Simulation summary

## CsTa26Nb4S4 (P4/mmm)
DFT (r2SCAN) results
G: 42 GPa
elastic modulus (E): 113 GPa

## Ir19Al17Si25 (Cm), neutral Ir vacancy
DFT (r2SCAN) results
change in total cell magnetization due to one vacancy: 0.00 μ_B

## AlTi2C (R-3m, no. 166)
DFT (r2SCAN) results
E_form: -0.6 eV/atom

## Ti3S4 (P-3m1, no. 164)
r²SCAN+rVV10 results
remark: the magnetic order is undecided
net spin moment: 0.0 Bohr magnetons per atom